With GGA-PBEsol, we obtain for CdSnZn2Te4 (C2/m) (+1% biaxial strain in the (010) plane) (remark: without LO-TO splitting) a highest zone-center phonon of 143 cm-1.